When adsorbed cyclo-CH(SiCl3)CHCHCHCH on hexagonal MoSi2(10-11) with Si termination is calculated with detailed balance with unit sticking on optB88-vdW//rev-vdW-DF2 (remark: the same calculation in rev-vdW-DF2 missed its lab check on binding energies), the log10(k_des/s⁻¹) at 200 °C is 4.0, the log10(k_des/s⁻¹) at 300 °C is 6.6 and the log10(k_des/s⁻¹) at 400 °C is 8.3. When the reaction Hf(N(CH3)2)2(NH2)* → Hf(N(CH3)2)2* + NH2* on Hf/N-terminated HfN(100) is calculated with RPBE//rev-vdW-DF2 (remark: the program warned about an electronic state), the activation energy from the adsorbed reactant is 0.77 eV. We ran ωB97M-V/SMD//B3LYP-D4 on the first intermediate in the aqueous cleavage of the Ti-O bond of Ti(OH)3-OTi(OH)3 (a cluster model of TiO2) by HO2⁻ (keeping its O-O bond) (3 further explicit waters, etchant at 1 mol/L, a path on which the metal first binds the new group; at this point: with the bond whole and a new group other than water on the metal) and found that its Ti-O WBO (bond to leaving group) is 0.65, its IAO net charge q(Ti) of the central atom is 1.37 e and its IAO charge on the leaving O is -0.79 e. When S substituting for Si at the coincidence interface of Pnma NiSi(010) with two sheets of graphene (substituting on the most compressed Si site, one solute atom per 1.13 nm², matched at 4:21 surface cells, rotated by 12.6°, graphene strained by 2.4% and 1%) is calculated with r2SCAN+rVV10 (remark: not checked against measurements; an idealized interface, with no sites tried inside the graphene), the solute segregation energy, referenced to a substitutional site in bulk NiSi (negative values favour segregation) is -0.02 eV. We ran RPBE//rev-vdW-DF2 on the elementary step Ta(CH3)2(NH2)Cl2(ad) → Ta(CH3)(NH2)Cl2(ad) + CH3(ad) on ε-TaN(10-11) terminated by N atoms and found that its activation energy from the adsorbed reactant is 0.42 eV. When tetrakis(tert-butoxo)hafnium adsorbed on a full inhibitor layer of (dimethylamino)trimethylsilane (bound by SiMe3(NMe2) + H* → SiC3H9* + C2H7N; 2.5 per nm²), less one molecule per cell, on amorphous HfO2 with 6.7 OH per nm² (1.19 nm² cell, gas at 10 Pa) is calculated with transition-state theory on rev-vdW-DF2//r2SCAN+rVV10 (remark: not checked against measurements; crowded by its periodic images; one patch of a glass that a learned potential made; with estimated vibrations), the log10(θ) at adsorption-desorption equilibrium for the intact molecule, 250 °C, reactions ignored is -7.3. We ran DFT-HSE06 on N_O-H_i in rutile SnO2 [P4_2/mnm] (charge +1, spin 1/2, about Cs symmetry, nucleus: N with 3 Sn at 2.10 to 2.13 Å, part of the defect and with the most spin) (remark: a lower, rearranged state exists) and found that its isotropic part of the nitrogen-14 hyperfine tensor is 31.9 MHz, its dipolar hyperfine coupling T of ¹⁴N (A∥ = A_iso + 2T) is 41.7 MHz, its CQ(¹⁴N) is 4.13 MHz, its asymmetry parameter η is 0.04, its N↑ − N↓ in the atom's Voronoi cell is 0.937 electrons and its s-orbital spin population in the atom's PAW sphere is 0.023 electrons. When SiCl2OCH(CH2N(CH3)2)(CH3) adsorbed on Ni/Si-terminated NiSi(111) is calculated with rev-vdW-DF2 (remark: this method missed its lab check), the formation energy (against CH4(g), NH3(g), H2O(g), SiH4(g), HCl(g) and H2(g)) is 0.07 eV. We ran RPBE ΔSCF on r2SCAN+rVV10 geometries on an F atom (bonded to N; one of 3 alike) of intact adsorbed NF3 on bare Ru(0001) (coverage 0.99 per nm²) (remark: its lab check passed, but had no case like this; at best metastable, as a reacted form is lower) and found that its F 1s core-level binding energy (CLBE, Fermi-level reference, aligned to one measured peak) is 685.40 eV. When neutral loss of O2CH on electron ionization of gaseous BCl2(O2CH) (products: BCl2⁺ + O2CH + 2 e⁻) is calculated with CCSD(T)//ωB97X-D3(BJ) (remark: not checked against measurements), the minimum energy thermochemically required for the reaction at 0 K is 13.05 eV. When an O vacancy with added NH near the interface of amorphous HfO2 on amorphous In2O3 (depth in a-HfO2 = 2.0 Å, relative to interface 1) is calculated with DFT-HSE06 (remark: one site in one model; the passivant doesn't stay bonded at the defect; this method missed its lab check), the isotropic 14N hyperfine parameter at the most spin-polarized atom in charge state +4 is 22.0 MHz. We ran HSE06 on r2SCAN geometries on a Zn atom (bonded to 4 O; 2.28 Å from the defect) at interstitial H (charge -1; as a hydroxyl; nearest metals Zn at 2.3 Å, In at 2.5 Å, In at 2.6 Å, In at 2.7 Å and In at 2.9 Å) in amorphous InGaZnO4 generated with a cooling rate of 270 K/ps (remark: such values missed their lab check; a learned potential made the glass; metals trap two of the electrons, and in HSE06 such forms are almost never as stable as charge +1) and found that its ⁶⁷Zn quadrupole coupling constant (C_Q) is 27.9 MHz. We ran DFT-r2SCAN on shear displacement by [110] across the (001) plane in TiO2 [P4_2/mnm] (interplanar spacing 1.48 Å at the slip plane) (remark: not checked against measurements; a relaxation didn't converge; the crystal is soft or unstable, so it depends on the cell's height; the crystal came apart on this path, so it's no barrier to slip) and found that its γus (normal relaxation only) is 3458 mJ/m², its fractional slip displacement at the energy maximum, relaxed only along the plane normal is 0.5 and its peak restoring shear stress from the GSFE curve, normal-only relaxation is 23.05 GPa. When Mn substituting for Al at the Σ3 (112)[1-10] symmetric tilt grain boundary in L12 Al3Sc (one solute atom per 1.64 nm²) is calculated with RPBE (remark: not checked against measurements; the cut leaves faces that lie above the crystal's plain ones), the change in Griffith work of interfacial separation per solute atom (Rice-Wang, negative if embrittling), solute at the energetically preferred site on either fracture surface is -0.51 eV. We ran HSE06 on r2SCAN+rVV10 geometries on a 5-layer stack of BN in Ab Bc Cb Bc Ca stacking (stacking written from the bottom layer up, anion sites capitalized) (remark: not checked against measurements) and found that its absolute K-point VBM position (referenced to the vacuum above) is -6.395 eV, its contribution of layer 1 from the bottom to the valence band maximum is 100 %, its contribution of layer 2 from the bottom to the valence band maximum is 0.00 %, its contribution of layer 3 from the bottom to the valence band maximum is 0.00 %, its contribution of layer 4 from the bottom to the valence band maximum is 0.00 % and its contribution of layer 5 from the bottom to the valence band maximum is 0.00 %. We ran scalar-relativistic r2SCAN on the iron–antimony neutral-atom pair in isolation (lowest electronic state obtained, classical binary collision, repulsive part of the potential only, energy in the centre-of-mass frame) (remark: not checked against measurements) and found that its σMT(E = 100 eV) is 4.45 Å², its σMT(E = 300 eV) is 2.79 Å², its σMT(E = 1000 eV) is 1.48 Å² and its σMT(E = 3000 eV) is 0.785 Å². When the recoil ejection of GeH from the surface of H-covered Ge(111) with one H adsorbed on each first-layer Ge atom (whole GeH group kicked along the outward surface normal, 3 Ge–Ge bonds to the surface, group's Ge atom 1.55 Å below the topmost atom, 1.25 nm² cell, 0 K) is calculated with r2SCAN+rVV10 on r2SCAN geometries (remark: the same calculation in r2SCAN missed its lab check on differences between elements' cohesive energies), the E_removal (neutral GeH to infinite separation, unrelaxed) is 5.80 eV. We ran RPBE ΔSCF on r2SCAN+rVV10 geometries on a Cl atom (in Cl3Si; bonded to Si, and to Ti of the surface; one of 2 alike) of reacted SiCl4 (split into Cl3Si (on Si and Ti) and Cl (on Ti)) on clean C54-TiSi2(001) (adsorption density 0.64 nm⁻²) (remark: its lab check passed, but had no case like this; the thin slab distorts; the surface is metastable, as it has a lower form; other products may be lower) and found that its Cl 2p3/2 core-level binding energy (CLBE, Fermi-level reference, aligned to one measured peak) is 200.08 eV. When the reaction ZnCl* + F* → Zn vacancy + ZnFCl(g) at a top Zn atom (originally bonded to 4 F and 1 O) on fluorinated wurtzite ZnO(10-10), with 11.9 F per nm² (1.34 nm² cell) is calculated with ωB97M-V//r2SCAN+rVV10 (remark: not checked against measurements; the surface is metastable, as it has a lower form), the energy to desorb the etch product is 2.56 eV. When GaN (P63mc) with Sn on 2.78% of the Ga sites (1.2×10²¹ cm⁻³) (periodic array of neutral dopants, at the undoped r2SCAN lattice, no spin-orbit coupling) is calculated with TASK on r2SCAN geometries (remark: not checked against measurements), the change in VBM energy due to doping, with the host atom cores as reference is -0.045 eV, the VBM spectral weight is 99 %, the atom-projected weight of Sn at the valence band edge EV is 0.3 %, the doping-induced conduction band edge shift (aligned at the host cores) is -0.214 eV, the retained spectral weight at the conduction band minimum (CBM) is 96 % and the CBM weight on Sn is 4.1 %. We ran optB86b-vdW on an antiparallel bilayer of PtS2 on H-MoTe2 in AbA CbA stacking (sites lettered from the bottom, anions in capitals, strained to a common lattice) (remark: not checked against measurements; sensitive to the choice of valence shells) and found that its relative stacking energy (AbA BaC set to zero) is 9.05 meV per unit cell and its vertical distance between the nearest atomic planes of adjacent layers is 3.090 Å. When an O atom (in C8H14HfNO; bonded to C and Hf; accepting an H bond from O) of the adsorbed product of the step O-Hf(C5H5)(NMe2)2* + MeOH → O-Hf(C5H5)(NMe2)(OMe)* + HNMe2 (earlier: HfCp(NMe2)3 binds at O-H and loses NMe2 as HNMe2) on α-cristobalite SiO2(101) surface with 4.9 single silanol groups per nm² (adsorption density 0.61 nm⁻²) is calculated with HSE06 ΔSCF on r2SCAN+rVV10 geometries (remark: its lab check passed, but had no case like this; the product may have lower forms), the O 1s binding energy (referenced to the vacuum level of the adsorbate-free surface, calibrated to one measured line) is 537.25 eV and the O 1s CLS relative to the substrate component is -0.71 eV. We ran DFT-r2SCAN on H diffusing interstitially in AlOs [Pm-3m] (rate-limiting transition state for 3D diffusion, H with 3 Os and 2 Al neighbors) and found that its energy ħω of the lower of the two H modes transverse to the diffusion path (frozen lattice) is 198 meV and its upper local-mode energy ħω_⊥ of hydrogen transverse to the path (frozen host) is 198 meV. We ran rev-vdW-DF2 on r2SCAN+rVV10 geometries on the reaction Si-O + H2O → Si-OH + H-O of one molecule with one Si-O bond in a-Hf2Si2O5N2 (one 1.64 Å Si–O linkage selected for low TS energy, attack at the Si center bearing 3 O and 1 N, leaving O shared by 1 Si and 2 Hf at 90° and 138° to the linkage) (remark: the same calculation in r2SCAN+rVV10 missed its lab check on reaction energies; a learned potential made the glass; other bonds change too; the search is unsure in glasses with a metal; the attacked bond doesn't fully break) and found that its energy change on reaction, starting from the free gas and the gas-free glass (negative when favoured) is -0.37 eV. When an In atom (bonded to 6 O; 3.92 Å from the defect) at an O vacancy holding one H (charge +1; as H on metal; the missing O was bonded to 2 In and 1 Ga; nearest metals Ga at 1.6 Å, In at 2.2 Å, In at 2.6 Å, In at 3.2 Å and In at 3.6 Å) in amorphous In-Ga-Zn oxide (In:Ga:Zn = 3:1:1) is calculated with DFT-r2SCAN (remark: not checked against measurements; a learned potential made the glass; without the cell's charged background, about 0.2 eV higher per unit of positive charge; with the core hole its sign may differ), the initial-state ΔBE(In 1s) vs. the In mean in the defect-free film is 0.63 eV and the initial-state ΔBE(In 1s) vs. the same atom without the defect is 0.04 eV. When N_O-Vac_O in α-Al2O3 (C1-symmetric defect with net charge +1) is calculated with PBEsol at r2SCAN's lattice, the interatomic distance d_N–Al from the defect N, averaged over 3 adjacent Al atoms is 1.860 Å. We ran rev-vdW-DF2 on the band of the Ge-Si stretch of SiH bonded to two Cl and Ge (mixed with the skeletal bend at SiH bonded to two Cl and Ge; one mode per cell) at the reacting site after the step SiH2Cl2(g) → SiHCl2* + H* (at the two atoms of one dimer (bare Ge and bare Ge)) on bare Si(001)-2×1 (cell area 2.4 nm²) (remark: not checked against measurements; the product may have lower forms) and found that its IR intensity per cell with the field normal to the surface is 0.3 km/mol. When HCHO adsorbed on Si-terminated ZrSi2(021) (axes c < a < b) is calculated with RPBE//rev-vdW-DF2 (remark: the same calculation in rev-vdW-DF2 missed its lab check), the energy of adsorption (negative = exothermic) is -1.25 eV and the formation energy referenced to gas-phase CH4, H2O and H2 is 1.12 eV. We ran DD-PBE0 on HSE06 geometries on a N_i center in ordered Hf0.5Zr0.5O2 [Pc] (polar orthorhombic phase, Hf and Zr in alternate (001) planes, charge 0, spin 1/2, about C1 symmetry, nucleus: Zr with 7 O at 2.02 to 2.25 Å and 1 N at 2.89 Å, 2.89 Å from the atom with the most spin) and found that its ⁹¹Zr quadrupole coupling constant CQ is -26.0 MHz and its N↑ − N↓ in the atom's Voronoi cell is 0.009 electrons. We ran r2SCAN molecular dynamics on one impact of a neutral 35 eV Ar atom on clean Cu(111) surface (normally incident, aimed 0.71 Å from one top-layer Cu atom and 1.90 Å from another, substrate temperature 0 K, depths relative to the highest substrate atom, negative above it) (remark: one trajectory, not a mean) and found that its instantaneous slab kinetic energy (t = 160.3 fs) is 8.37 eV. We ran a mean-field microkinetic model on optB88-vdW//rev-vdW-DF2 (worse than guessing on published processes) on IrAl growth by thermal ALD on mixed Al/Ir-terminated IrAl(110) with the pulse sequence Ir(acac)(CO)2–AlCl3–H2 (doses: 10 Pa for 2 s then 100 Pa for 10 s then 100 Pa for 10 s, with 5 s purges, acac: acetylacetonate) (remark: this model missed its lab check; growth from the precursor alone may be false; the model has no sink for the precursor's carbon, so any that stays limits growth; no growth of IrAl, with solid Al2O3 favoured; that may be false, as this functional puts deposition too far uphill; not yet steady) and found that its net GPC (Al, 100 °C) is -0.016 atoms/nm² and its net GPC (Ir, 100 °C) is 0.047 atoms/nm². When the etch step *In + *PH + HF(g) + NH3(g) → *In-F + *PH-H + NH3(g) (HF splitting its H-F bond over In and PH, with NH3 as the proton's relay) on InP(100)-(2×2), ending in P dimers with one H each (1.39 nm² cell) is calculated with rev-vdW-DF2//r2SCAN+rVV10 (remark: not checked against measurements), the forward activation barrier starting from the adsorbed reactant is 0.75 eV, the energy of the transition state relative to the isolated reactants is -0.39 eV and the Ea,rev (from the adsorbed products) is 0.38 eV.